{"formula": "4Hb-TaS2", "sg": "P63/mmc", "case": "Au substituting for Ta (site 1 of 2), 1 in 12", "xc": "r2SCAN+rVV10+SOC", "remark": "doubtful: it includes the strain energy of another functional's geometry", "substitution energy E_sub [eV]": 4.81}